DFT results

When Nb3CSe3 (P21/m) is calculated with DFT (r2SCAN), the unscreened intraband plasma energy is 2.42 eV, the smallest principal Drude plasma energy ħω_p is 1.30 eV, the ħω of the lowest plasmon is 21.46 eV, the fraction of incident sunlight absorbed by an opaque specimen is 51 %, the light transmittance τ_v of a 10 nm layer is 31 % and the spectral extent of optical hyperbolicity is 0.00 eV.